compound	space group	case	theory	remark	result	experiment
alpha-AgGaO2	R-3m	-0.8% uniaxial strain along [0001]	WC	-	theoretical smallest direct gap 1.804 eV	unstrained AgGaO2 (β, Pna21): band gap = 2.1 eV
CrCl2	Cmc21, #36	-	B1WC	not the ground state	largest on-site spin moment 3.709 Bohr magnetons	CrCl2 (distorted rutile, Pnnm): ordered moment = 3.86 μB (for Cr)
Au6InSn	Cmmm, #65	shear strain of +2.25% between the [100] and [010] directions	AM05	-	density of states within about 0.2 eV of the Fermi energy 0.371 states/eV per atom	-
Ta5WRu4	P4/mmm, #123	-	PBEsol	-	density of states within about 0.2 eV of the Fermi energy 1.006 states/eV per atom	-
Ni3S	C2/m, #12	P = 10 GPa	PBEsol	-	average volume per atom 11 Å³/atom	-
Fr2NiH4	I4/mmm	at 4.5 GPa	r²SCAN+rVV10	-	me* 0.41 m₀	-
MoP	P-6m2	+1% biaxial strain in the (11-20) plane	PBEsol	-	density of states within about 0.2 eV of the Fermi energy 0.391 states/eV per atom; Fermi velocity averaged over the Fermi surface 6.215 10⁵ m/s; strain energy 4.133 meV/atom; average in-plane stress (σxx + σyy)/2 (tensile > 0) 4.764 GPa	-
Ni2AgAl3	P3m1, #156	-	HSE06	-	average volume per atom 14 Å³/atom	-
InGa2AlAs4	P-42m, #111	-	SOGGA11	-	ΔHf -0.3 eV per atom	-
Sr2AuCd3	Imm2	-	WC	-	theoretical Eg 0.0 eV	-
Cd2Zn3Te2O3	P1, #1	-	r²SCAN+D3(BJ)-ATM	-	directionally averaged hole effective mass (harmonic mean) 0.856 m₀	-
Pb4SSe2Te	I-42m	-	LAK	doubtful: it includes the strain energy of another functional's geometry	ΔHf -0.5 eV per atom	-
BeCdHgSe3	P3m1, #156	+1% biaxial strain in (0001), no Poisson relaxation	PET-OMat-S (machine-learned potential)	-	strain energy 1.595 meV/atom; average in-plane stress (σxx + σyy)/2 (tensile > 0) 0.963 GPa	-
NaMg5	P6/mmm, #191	-	vdW-DF3-opt2	-	ΔHf 0.1 eV per atom	-
Ta3Ti3Ir2	R32, #155	keeping the Zr3Ti3Ir2 lattice	HISS	-	density of states within about 0.2 eV of the Fermi energy 0.614 states/eV per atom	-
In5AlN4As2	P3m1, #156	-	PET-OMAD-S (machine-learned potential)	without LO-TO splitting	highest Γ-point phonon frequency 696 cm⁻¹	-
Ca4MgTe5	R-3m, #166	P = 1.5 GPa	HSE06	-	average volume per atom 30 Å³/atom	-
CuPt-ordered In2AsSb	R3m	-	SevenNet-0 (machine-learned potential)	-	average volume per atom 33 Å³/atom	-
La2Ag3Al4Ge	P-4m2, #115	-	PET-OMat-S (machine-learned potential)	-	ΔHf -0.4 eV per atom	-
Co2Al3	P-3m1, #164	biaxial ε∥ = +2%, (11-20) plane	r²SCAN	-	average volume per atom 14 Å³/atom	-
Nb6GaBi	Pm-3	-	WC	doubtful: the average over energy may be far from the value at the Fermi level itself, and can even change the other way	density of states within about 0.2 eV of the Fermi energy 1.419 states/eV per atom	-
Sr2BiSbO6	R-3	-	N12-SX	-	theoretical smallest direct gap 4.267 eV	-
SrRuFeO6	P-31c, #163	biaxial ε∥ = -3%, (0001) plane	PBEsol	doubtful: two programs disagree under PBEsol	strain energy 19.00 meV/atom	-
RbGaBiH	P3m1, #156	-	HSEsol	-	average volume per atom 27 Å³/atom	-